Simulation summary

Task: estimate the DFT-r2SCAN result for the Si-on-Al substitutional defect at a CsCl-type NiAl Σ5 (310)[001] symmetric tilt CSL boundary (boundary loaded with 1.29 solute atoms per nm²) (remark: not checked against measurements).
Answer: segregation energy from the same sort of site in bulk NiAl (negative if bound) (most stable site) -0.26 eV